Relaxed structures from a DFT study of a Si vacancy near the interface of Si2N2O on Si(001)

They can include metastable forms and reference structures, such as a clean host or a free molecule. Learned potentials proposed many of the starting structures, and made any amorphous part.

A periodic cell (H8N50O25Si160, charge -2), relaxed in HSE06:
243
Lattice="11.5491 0 0 0 11.5491 0 -0.0578 0.2343 28.0609" pbc="T T T"
O 7.326 7.481 0.083
N 11.326 0.207 0.162
N 3.506 3.303 0.375
Si 9.511 3.887 0.748
Si 6.541 11.483 0.681
Si 1.38 0.308 0.895
Si 5.873 7.612 0.871
Si 1.359 7.729 0.921
Si 9.704 0.074 0.985
Si 5.099 3.667 0.962
Si 10.469 7.764 1.045
Si 2.079 3.987 1.157
Si 5.816 1.779 2.148
Si 9.625 5.822 2.142
Si 5.957 9.627 2.109
Si 1.888 9.775 2.055
Si 5.586 5.684 2.219
Si 9.533 2.026 2.273
Si 9.753 9.652 2.275
Si 1.673 2.047 2.429
Si 1.923 5.943 2.389
Si 3.89 9.722 3.403
Si 3.803 1.873 3.52
Si 7.638 5.754 3.511
Si 7.633 1.941 3.629
Si 11.485 5.73 3.646
Si 7.778 9.578 3.597
Si 0.089 9.711 3.643
Si 3.823 5.887 3.728
Si 11.366 1.998 3.772
Si 3.826 3.832 4.914
Si 3.818 11.55 4.925
Si 7.666 3.861 4.974
Si 7.679 7.663 4.955
Si 11.535 7.728 4.955
Si 3.858 7.859 4.951
Si 7.696 11.534 4.957
Si 11.483 3.893 5.097
Si 11.516 11.582 5.051
Si 1.929 3.825 6.337
Si 5.718 3.853 6.324
Si 1.921 7.746 6.322
Si 9.606 7.704 6.341
Si 5.758 7.755 6.343
Si 5.745 11.556 6.303
Si 9.559 3.859 6.407
Si 9.584 11.54 6.381
Si 1.922 11.564 6.351
Si 1.918 1.921 7.736
Si 5.699 1.919 7.712
Si 1.936 5.774 7.653
Si 5.72 5.784 7.677
Si 9.595 5.785 7.73
Si 1.894 9.65 7.727
Si 9.596 9.627 7.741
Si 5.737 9.674 7.718
Si 9.622 1.91 7.759
Si 7.649 1.973 9.039
Si 0.013 5.743 9.033
Si 0.025 1.84 9.148
Si 3.814 5.752 9.064
Si 7.646 5.807 9.055
Si -0.015 9.626 9.112
Si 3.818 9.644 9.108
Si 7.654 9.693 9.078
Si 3.78 1.845 9.163
Si 7.647 0.1 10.425
Si 0.014 3.822 10.431
Si 7.658 3.876 10.439
Si 0.082 7.649 10.394
Si 3.745 7.676 10.398
Si 7.641 7.745 10.389
Si 3.793 3.822 10.452
Si 0.114 11.475 10.608
Si 3.679 11.479 10.629
Si 9.636 7.734 11.634
Si 5.692 7.733 11.707
Si 9.603 11.636 11.728
Si 5.721 0.107 11.784
Si 5.721 3.872 11.81
Si 9.619 3.882 11.779
Si 1.892 3.785 11.871
Si 1.917 7.921 11.857
Si 1.871 11.091 12.449
Si 1.922 5.864 13.035
Si 5.667 9.682 13.01
Si 9.636 9.662 12.965
Si 5.736 5.83 13.111
Si 9.584 5.869 13.054
Si 9.667 1.972 13.183
Si 1.881 1.85 13.321
Si 5.702 2.004 13.265
Si 0.159 10.043 14.032
Si 3.577 9.911 14.083
Si 7.661 9.549 14.191
Si 7.676 5.802 14.449
Si -0.024 6.053 14.35
Si 7.731 1.958 14.509
Si 3.817 5.873 14.473
Si 3.778 2.037 14.741
Si -0.031 2.086 14.717
Si 3.711 7.97 15.55
Si 0.057 8.168 15.487
Si 7.658 11.39 15.567
Si 7.606 7.776 15.717
Si -0.001 4.256 15.825
Si 7.821 3.917 15.878
Si 3.799 11.47 15.866
Si 11.426 11.52 15.895
Si 3.816 4.082 16.064
Si 9.612 8.316 16.811
Si 5.833 10.723 16.851
Si 1.853 7.934 17.011
Si 5.611 8.221 16.96
Si 9.376 11.177 17.125
Si 5.897 3.707 17.199
Si 1.825 11.149 17.219
Si 9.736 4.484 17.281
Si 1.803 4.692 17.289
O 9.286 1.056 17.988
N 1.687 6.365 17.98
N 1.898 9.49 17.962
N 9.129 9.646 18.011
N 6.081 2.231 18.252
H 10.048 3.453 18.294
O 5.282 7.28 18.333
Si 9.807 6.662 18.37
O 1.512 3.552 18.471
N 1.936 0.694 18.593
N 6.309 4.726 18.606
Si 6.156 0.525 18.686
N 8.289 7.22 19.002
Si 1.734 2.246 19.389
Si 5.485 6.02 19.357
Si 8.316 8.901 19.415
Si 8.842 1.493 19.465
Si 6.634 3.299 19.487
Si 1.124 6.601 19.63
N 11.032 7.093 19.598
N 4.862 11.252 19.588
Si 3.317 0.377 19.684
Si 1.667 9.49 19.659
H 7.932 6.705 19.798
N 7.494 0.511 19.858
O 6.829 9.422 19.908
N 3.369 2.084 19.957
N 8.233 3.046 19.961
N 4.102 5.173 19.966
O 0.101 9.691 20.052
N 2.119 7.942 20.316
O 10.11 1.206 20.438
Si 4.112 3.456 20.631
N 2.539 10.657 20.597
Si 10.85 8.424 20.689
Si 5.521 10.049 20.715
O 5.702 3.167 20.831
N 1.336 5.36 20.753
O 6.257 6.526 20.766
N 0.799 2.533 20.913
N 9.232 8.826 20.899
Si 2.993 5.515 21.206
N 4.734 8.63 21.417
Si 7.495 0.361 21.567
Si 10.844 2.1 21.573
Si 8.425 3.28 21.668
O 10.034 3.519 21.787
Si 1.336 3.945 21.755
N 3.052 3.923 21.85
Si 3.082 8.163 21.778
N 6.03 11.16 21.975
H 7.683 4.446 22.126
Si 5.909 7.474 22.064
O 11.498 8.17 22.166
Si 2.426 10.797 22.269
N 8.708 10.997 22.325
Si 8.687 9.311 22.441
N 8.037 1.786 22.479
N 3.072 6.614 22.489
N 7.183 8.473 22.716
O 1.085 11.455 22.831
O 3.616 11.724 22.76
N 2.575 9.271 22.971
Si 5.143 0.336 23.217
N 10.752 1.442 23.195
Si 9.137 0.734 23.39
N 5.165 2.046 23.388
H 6.033 2.559 23.38
N 0.804 4.287 23.42
N 5.388 6.399 23.44
H 6.821 8.774 23.619
Si 11.084 8.071 23.726
Si 0.809 1.11 23.876
O 7.944 6.047 23.866
N 9.73 9.139 23.887
N 2.191 2.154 23.953
Si 3.776 5.992 23.961
N 10.517 6.501 23.959
Si 3.863 2.618 24.296
N 3.495 4.333 24.426
Si 11.309 5.102 24.422
Si 6.52 5.99 24.605
Si 2.177 9.352 24.627
Si 1.887 3.71 24.665
Si 9.197 5.937 24.835
N 0.868 8.203 24.825
N 5.428 11.37 24.816
H 1.732 10.679 24.935
N 8.533 11.587 24.896
N 9.872 4.356 25.032
H 5.22 10.43 25.122
O 6.541 4.514 25.277
Si 9.211 10.049 25.256
O 0.557 0.729 25.436
N 3.203 6.802 25.385
O 6.431 7.164 25.738
O 3.426 9.303 25.741
N 0.69 5.51 25.86
Si 1.507 6.977 25.858
N 4.123 2.079 25.963
Si 5.426 0.992 26.066
N 6.872 1.97 26.142
O 8.1 9.2 26.101
O 8.889 6.682 26.244
N 9.796 1.744 26.333
N 1.645 3.243 26.333
O 10.419 10.495 26.258
Si 8.261 0.987 26.372
Si 10.978 0.479 26.537
Si 9.765 3.437 26.462
Si 6.883 3.631 26.623
Si 7.69 7.724 26.595
Si 3.53 7.946 26.647
Si 2.94 2.424 27.148
Si 0.808 4.41 27.264
N 8.38 3.881 27.386
N 1.971 7.653 27.386
O 5.455 11.681 27.459
O 5.794 4.198 27.627
N 10.795 3.985 27.705
O 4.689 7.997 27.736
H 10 8.118 27.693
O 2.393 1.005 27.785
N 8.142 0.284 28.002

A periodic cell (H8N50O25Si160, charge +1, net moment 1 μB), relaxed in HSE06:
243
Lattice="11.5491 0 0 0 11.5491 0 -0.0578 0.2343 28.0609" pbc="T T T"
O 7.338 7.49 0.082
N 11.337 0.217 0.162
N 3.521 3.314 0.377
Si 9.518 3.902 0.734
Si 6.562 11.499 0.685
Si 1.39 0.323 0.895
Si 5.887 7.632 0.862
Si 1.371 7.751 0.904
Si 9.716 0.096 0.981
Si 5.115 3.686 0.952
Si 10.484 7.798 1.019
Si 2.095 4.008 1.148
Si 1.907 9.796 2.042
Si 9.64 5.859 2.107
Si 5.977 9.648 2.105
Si 5.845 1.815 2.155
Si 5.602 5.711 2.205
Si 9.549 2.056 2.268
Si 9.772 9.678 2.265
Si 1.69 2.075 2.423
Si 1.94 5.972 2.371
Si 3.91 9.76 3.386
Si 3.823 1.919 3.514
Si 7.663 5.813 3.477
Si 7.663 2.002 3.639
Si 11.495 5.775 3.616
Si 7.802 9.62 3.585
Si 0.11 9.746 3.627
Si 3.84 5.93 3.709
Si 11.383 2.042 3.762
Si 3.847 0.042 4.906
Si 3.849 3.887 4.902
Si 7.708 7.708 4.939
Si 0.007 7.767 4.932
Si 3.882 7.902 4.931
Si 7.728 11.578 4.941
Si 11.537 0.072 5.028
Si 7.709 3.956 4.96
Si 11.501 3.949 5.071
Si 1.946 0.073 6.318
Si 5.779 0.057 6.276
Si 1.94 3.91 6.31
Si 5.758 3.944 6.293
Si 1.942 7.797 6.294
Si 5.787 7.806 6.318
Si 9.636 7.758 6.325
Si 9.6 3.963 6.406
Si 9.616 11.592 6.366
Si 5.777 2 7.637
Si 1.928 1.999 7.674
Si 9.612 1.992 7.702
Si 1.954 5.852 7.653
Si 5.751 5.861 7.677
Si 1.925 9.705 7.686
Si 5.788 9.722 7.689
Si 9.625 9.673 7.726
Si 9.664 5.886 7.767
Si 0.006 2.004 9.049
Si 3.847 2.024 9.008
Si 7.678 1.988 9.039
Si 7.688 5.829 9.04
Si 3.855 9.716 9.048
Si 3.826 5.844 9.059
Si 0.095 5.905 9.118
Si 0.03 9.703 9.083
Si 7.694 9.713 9.071
Si 3.827 0.124 10.386
Si 7.683 0.096 10.438
Si 0.012 3.927 10.42
Si 3.83 3.909 10.421
Si 7.675 3.893 10.419
Si 3.861 7.783 10.402
Si 7.727 7.752 10.364
Si 0.014 11.631 10.438
Si 0.184 7.854 10.546
Si 5.799 7.712 11.689
Si 9.679 7.724 11.679
Si 5.72 0.126 11.761
Si 1.94 0.161 11.79
Si 1.909 3.91 11.809
Si 5.743 3.879 11.79
Si 9.621 3.883 11.769
Si 9.629 11.632 11.783
Si 2.157 7.963 12.035
Si 5.508 9.661 12.92
Si 9.431 9.617 12.986
Si 5.756 5.814 13.109
Si 9.579 5.842 13.069
Si 1.995 5.873 13.137
Si 5.699 2.004 13.239
Si 9.639 1.979 13.191
Si 1.888 2.009 13.257
Si 3.405 9.459 13.959
Si 7.438 9.581 14.176
Si -0.024 5.849 14.358
Si 7.701 1.971 14.514
Si 3.882 5.72 14.539
Si 7.675 5.792 14.467
Si 3.765 1.926 14.683
Si 11.515 1.995 14.668
Si 10.783 9.645 14.887
Si 3.752 7.785 15.621
Si 7.589 11.405 15.568
Si 0.115 7.75 15.713
Si 7.492 7.788 15.686
Si 3.622 11.271 15.674
Si 7.809 3.918 15.895
Si 0.046 4.101 15.865
Si 3.824 3.923 16.091
Si 11.38 11.563 16.063
Si 9.428 8.604 16.695
Si 5.723 10.712 16.81
Si 5.59 8.212 17.024
Si 1.947 7.817 17.13
Si 5.901 3.665 17.231
Si 9.749 4.521 17.232
Si 9.305 11.317 17.165
Si 1.845 4.6 17.337
Si 1.809 11.062 17.252
O 9.162 1.207 17.969
N 1.763 6.259 18.041
N 1.911 9.408 17.982
N 9.07 9.757 18.023
Si 9.895 6.745 18.234
N 6.07 2.212 18.275
H 9.974 3.663 18.412
O 5.275 7.261 18.368
O 1.504 3.475 18.491
N 1.975 0.636 18.575
N 6.286 4.708 18.613
Si 6.12 0.508 18.703
N 8.357 7.296 18.823
Si 1.731 2.179 19.425
Si 5.462 5.989 19.398
Si 8.312 8.927 19.419
Si 8.792 1.523 19.499
Si 6.61 3.29 19.523
H 7.961 6.667 19.517
N 11.062 7.114 19.497
N 4.86 11.197 19.59
Si 3.325 0.327 19.71
Si 1.135 6.55 19.665
Si 1.665 9.444 19.693
N 7.473 0.488 19.85
O 6.816 9.396 19.886
N 3.367 2.033 19.977
N 8.203 3.061 20.002
N 4.084 5.142 19.997
O 0.092 9.673 20.034
N 2.115 7.899 20.333
O 10.093 1.19 20.402
N 2.534 10.617 20.605
Si 4.091 3.413 20.663
O 6.301 6.504 20.749
Si 10.846 8.405 20.672
Si 5.52 10.005 20.739
N 1.3 5.321 20.787
N 0.789 2.477 20.919
O 5.681 3.143 20.853
N 9.223 8.779 20.881
Si 2.968 5.473 21.243
N 4.74 8.576 21.412
Si 7.489 0.324 21.573
Si 10.826 2.054 21.573
Si 8.419 3.266 21.717
O 10.034 3.483 21.785
Si 1.309 3.891 21.782
Si 3.092 8.123 21.802
N 3.022 3.877 21.861
N 6.027 11.124 21.982
Si 5.928 7.431 22.068
O 11.486 8.118 22.136
H 7.684 4.422 22.205
Si 2.43 10.77 22.283
N 8.716 10.963 22.305
Si 8.695 9.28 22.444
N 8.038 1.747 22.474
N 3.061 6.578 22.51
N 7.184 8.457 22.701
O 3.623 11.708 22.735
O 1.086 11.427 22.828
N 2.588 9.245 22.974
Si 5.142 0.315 23.227
N 10.75 1.399 23.187
Si 9.14 0.695 23.39
N 5.165 2.026 23.381
H 6.041 2.525 23.432
N 0.789 4.241 23.431
N 5.395 6.369 23.434
H 6.81 8.781 23.592
Si 11.095 8.044 23.717
Si 0.814 1.083 23.877
O 7.95 6.052 23.866
N 9.747 9.121 23.875
N 2.196 2.127 23.955
Si 3.785 5.965 23.98
N 10.523 6.48 23.953
Si 3.867 2.595 24.302
N 3.494 4.309 24.423
Si 11.308 5.081 24.427
Si 6.529 5.973 24.608
Si 2.185 9.335 24.633
Si 1.887 3.683 24.673
Si 9.202 5.926 24.838
N 0.88 8.181 24.811
N 5.423 11.354 24.824
H 1.74 10.665 24.928
N 8.536 11.561 24.89
N 9.87 4.341 25.032
H 5.222 10.414 25.134
O 6.555 4.491 25.263
Si 9.224 10.028 25.255
O 0.565 0.708 25.435
N 3.218 6.784 25.395
O 6.429 7.142 25.743
O 3.439 9.291 25.732
N 0.701 5.495 25.853
Si 1.519 6.962 25.855
N 4.135 2.073 25.968
Si 5.433 0.982 26.073
N 6.881 1.957 26.134
O 8.104 9.18 26.083
O 8.896 6.668 26.249
N 9.805 1.729 26.322
N 1.652 3.227 26.341
O 10.426 10.481 26.261
Si 8.27 0.974 26.363
Si 10.985 0.467 26.536
Si 9.772 3.421 26.462
Si 6.893 3.619 26.616
Si 7.694 7.71 26.59
Si 3.543 7.94 26.646
Si 2.956 2.424 27.154
Si 0.815 4.402 27.26
N 8.388 3.867 27.387
N 1.978 7.655 27.377
O 5.465 11.688 27.476
O 5.807 4.203 27.616
N 10.804 3.976 27.703
O 4.696 8.012 27.741
H 10.011 8.161 27.671
O 2.416 1.008 27.798
N 8.156 0.291 28.005

A periodic cell (H8N50O25Si160, charge -3, net moment 1 μB), relaxed in HSE06:
243
Lattice="11.5491 0 0 0 11.5491 0 -0.0578 0.2343 28.0609" pbc="T T T"
O 7.323 7.486 0.081
N 11.325 0.209 0.159
N 3.501 3.296 0.359
Si 6.557 11.484 0.699
Si 9.508 3.891 0.757
Si 1.379 0.303 0.9
Si 5.872 7.612 0.882
Si 1.354 7.726 0.922
Si 9.703 0.076 0.991
Si 5.091 3.654 0.976
Si 10.473 7.764 1.051
Si 2.087 3.983 1.161
Si 5.81 1.77 2.15
Si 9.625 5.824 2.142
Si 5.947 9.631 2.106
Si 1.884 9.773 2.054
Si 5.594 5.677 2.216
Si 9.536 2.03 2.271
Si 9.745 9.653 2.277
Si 1.676 2.045 2.428
Si 1.922 5.944 2.387
Si 3.889 9.717 3.395
Si 3.803 1.884 3.519
Si 7.637 5.758 3.503
Si 7.631 1.944 3.621
Si 11.484 5.738 3.644
Si 7.77 9.583 3.592
Si 0.085 9.707 3.644
Si 3.826 5.888 3.726
Si 11.367 1.994 3.766
Si 3.82 3.833 4.92
Si 3.816 11.549 4.92
Si 7.662 3.867 4.971
Si 7.675 7.666 4.958
Si 11.533 7.727 4.966
Si 3.859 7.861 4.955
Si 7.691 11.537 4.955
Si 11.482 3.893 5.092
Si 11.514 11.581 5.053
Si 1.923 3.831 6.34
Si 5.716 3.857 6.326
Si 1.923 7.746 6.327
Si 9.602 7.708 6.346
Si 5.757 7.757 6.349
Si 5.741 11.558 6.303
Si 9.557 3.862 6.403
Si 9.579 11.542 6.38
Si 1.922 11.564 6.351
Si 1.914 1.924 7.733
Si 5.694 1.919 7.709
Si 1.928 5.777 7.657
Si 5.72 5.787 7.677
Si 9.593 5.787 7.728
Si 9.593 9.63 7.74
Si 1.895 9.652 7.726
Si 5.732 9.678 7.718
Si 9.62 1.913 7.755
Si 7.646 1.974 9.037
Si 0.008 5.748 9.038
Si 0.022 1.844 9.145
Si 3.811 5.756 9.064
Si 7.644 5.807 9.055
Si -0.016 9.627 9.112
Si 3.816 9.646 9.112
Si 7.651 9.694 9.076
Si 3.776 1.851 9.163
Si 7.644 0.1 10.424
Si 0.01 3.824 10.432
Si 7.656 3.877 10.439
Si 0.079 7.653 10.4
Si 3.741 7.678 10.403
Si 7.64 7.745 10.388
Si 3.79 3.826 10.453
Si 0.108 11.479 10.605
Si 3.678 11.485 10.63
Si 9.632 7.737 11.637
Si 5.692 7.733 11.707
Si 9.599 11.636 11.728
Si 5.72 0.108 11.785
Si 5.72 3.872 11.809
Si 9.617 3.882 11.779
Si 1.89 3.79 11.87
Si 1.913 7.924 11.866
Si 1.865 11.111 12.432
Si 1.921 5.865 13.036
Si 5.665 9.682 13.012
Si 9.635 9.663 12.968
Si 5.735 5.831 13.11
Si 9.584 5.87 13.054
Si 9.666 1.972 13.183
Si 1.879 1.858 13.32
Si 5.701 2.006 13.265
Si 0.165 10.039 14.024
Si 3.572 9.908 14.08
Si 7.659 9.552 14.192
Si 7.675 5.803 14.449
Si -0.024 6.053 14.352
Si 7.73 1.959 14.51
Si 3.816 5.874 14.473
Si 3.777 2.037 14.741
Si 11.516 2.085 14.718
Si 0.057 8.169 15.487
Si 3.713 7.971 15.55
Si 7.657 11.392 15.568
Si 7.606 7.777 15.717
Si -0.001 4.255 15.826
Si 7.821 3.918 15.878
Si 3.798 11.468 15.863
Si 11.428 11.516 15.891
Si 3.816 4.082 16.063
Si 9.613 8.318 16.81
Si 5.832 10.723 16.851
Si 1.854 7.933 17.01
Si 5.612 8.222 16.961
Si 9.377 11.176 17.123
Si 5.896 3.708 17.198
Si 1.825 11.148 17.217
Si 9.735 4.485 17.28
Si 1.805 4.691 17.288
O 9.286 1.056 17.987
N 1.687 6.364 17.981
N 1.9 9.49 17.964
N 9.129 9.646 18.013
N 6.081 2.231 18.252
H 10.048 3.458 18.298
O 5.283 7.281 18.337
Si 9.807 6.663 18.369
O 1.515 3.551 18.472
N 1.936 0.693 18.594
N 6.309 4.726 18.606
Si 6.156 0.524 18.685
N 8.29 7.221 19.004
Si 1.735 2.245 19.389
Si 5.486 6.019 19.358
Si 8.317 8.902 19.415
Si 8.842 1.493 19.464
Si 6.634 3.299 19.486
Si 1.126 6.6 19.63
N 11.033 7.092 19.598
N 4.863 11.251 19.591
Si 3.318 0.376 19.685
Si 1.669 9.489 19.66
H 7.935 6.706 19.801
N 7.494 0.511 19.858
O 6.831 9.422 19.913
N 3.37 2.083 19.958
N 8.232 3.045 19.96
N 4.103 5.171 19.965
O 0.103 9.69 20.053
N 2.121 7.941 20.317
O 10.111 1.207 20.434
Si 4.114 3.455 20.632
N 2.541 10.656 20.598
Si 10.852 8.423 20.69
Si 5.523 10.049 20.719
O 5.703 3.168 20.83
N 1.337 5.359 20.753
O 6.258 6.525 20.767
N 0.8 2.533 20.911
N 9.235 8.826 20.899
Si 2.993 5.514 21.206
N 4.737 8.629 21.418
Si 7.496 0.36 21.567
Si 10.845 2.1 21.572
Si 8.425 3.279 21.668
O 10.033 3.519 21.783
Si 1.337 3.943 21.757
N 3.052 3.922 21.848
Si 3.084 8.161 21.779
N 6.031 11.16 21.977
H 7.682 4.444 22.126
Si 5.911 7.471 22.067
O 11.499 8.168 22.166
Si 2.428 10.796 22.271
N 8.711 10.997 22.32
Si 8.69 9.311 22.442
N 8.038 1.785 22.477
N 3.075 6.612 22.487
N 7.187 8.469 22.717
O 1.087 11.455 22.828
O 3.619 11.721 22.76
N 2.576 9.269 22.971
Si 5.145 0.337 23.222
N 10.753 1.441 23.19
Si 9.139 0.733 23.39
N 5.159 2.049 23.381
H 6.031 2.556 23.402
N 0.802 4.286 23.416
N 5.39 6.397 23.439
H 6.841 8.747 23.634
Si 11.086 8.07 23.728
Si 0.809 1.11 23.876
N 2.188 2.157 23.947
O 7.943 6.041 23.864
N 9.732 9.14 23.885
Si 3.778 5.99 23.963
N 10.517 6.502 23.958
Si 3.859 2.614 24.299
N 3.492 4.332 24.426
Si 11.309 5.102 24.421
Si 6.521 5.99 24.609
Si 2.18 9.348 24.63
Si 1.882 3.713 24.671
Si 9.197 5.935 24.836
N 0.871 8.198 24.824
N 5.434 11.372 24.817
H 1.732 10.675 24.931
N 8.535 11.587 24.89
N 9.873 4.357 25.029
H 5.243 10.428 25.121
O 6.534 4.518 25.284
Si 9.214 10.052 25.256
O 0.557 0.723 25.431
N 3.208 6.805 25.38
O 6.435 7.173 25.729
O 3.429 9.302 25.74
N 0.703 5.5 25.85
Si 1.513 6.972 25.859
N 4.119 2.069 25.959
Si 5.432 0.991 26.075
N 6.875 1.973 26.131
O 8.101 9.2 26.093
O 8.887 6.683 26.241
O 10.425 10.495 26.25
N 9.801 1.748 26.319
N 1.637 3.232 26.329
Si 8.266 0.99 26.37
Si 10.979 0.482 26.539
Si 9.765 3.44 26.464
Si 6.882 3.63 26.63
Si 7.691 7.727 26.598
Si 3.534 7.944 26.651
Si 2.935 2.414 27.148
Si 0.811 4.403 27.27
N 8.381 3.882 27.383
N 1.975 7.649 27.383
O 5.472 11.685 27.464
O 5.787 4.179 27.633
N 10.793 3.993 27.702
O 4.697 7.991 27.731
H 9.991 8.122 27.702
O 2.387 0.994 27.777
N 8.153 0.285 27.99
